Simulation summary

DD-r2SCAN predicts that a C interstitial defect (C_{i}) in beta-Si3N4 (total magnetic moment 0 μB for q = +2 and 1 μB for q = +1) (remark: such barriers missed their lab check, and real ones can be far lower) has a classical hole-capture energy barrier from the crossing of the configuration-coordinate curves, initial charge +1 of 0.04 eV and a Marcus hole-capture barrier, q = +1 of 0.00 eV.